{"formula": "bixbyite indium oxide", "sg": "Ia-3", "case": "Ge–Mo complex (Ge_{In}–Mo_{In})", "xc": "HSE06", "binding energy of the complex (Fermi level at the host's own trapped hole's level, positive = bound) [eV]": -0.69, "binding energy of the complex (Fermi energy at mid-gap, positive = bound) [eV]": -0.69, "binding energy of the complex (Fermi energy at the conduction band edge, positive = bound) [eV]": -0.77, "binding energy of the complex (neutral defects, positive = bound) [eV]": -0.77}
{"formula": "zinc-blende SiGe", "sg": "F-43m", "case": "vacancy of Si next to a vacancy of Si, an ordered alloy", "xc": "HSE06", "remark": "v_Si–v_Si(-2) can rearrange into a lower defect; v_Si–v_Si can rearrange into a lower defect", "binding energy of the complex (Vac_{Si}^- + Vac_{Si}^- → (Vac_{Si}–Vac_{Si})^2-, positive = bound) [eV]": 0.37}
{"formula": "beta-gallium oxide", "sg": "C2/m", "case": "Ca–Li complex (Ca_{Ga}–Li_{i})", "xc": "r2SCAN", "binding energy of the complex (Ca_{Ga}^0 + Li_{i}^+ → (Ca_{Ga}–Li_{i})^+, positive = bound) [eV]": 0.29, "binding energy of the complex (Ca_{Ga}^- + Li_{i}^+ → (Ca_{Ga}–Li_{i})^0, positive = bound) [eV]": 0.56}
{"formula": "baddeleyite-type hafnium oxide", "case": "vacancy–Li complex (Vac_{Hf}–Li_{i})", "xc": "r2SCAN", "remark": "the atom fills the vacancy; v_Hf(-4) may not be converged", "binding energy of the complex (Vac_{Hf}^4- + Li_{i}^+ → (Vac_{Hf}–Li_{i})^3-, positive = bound) [eV]": 3.89}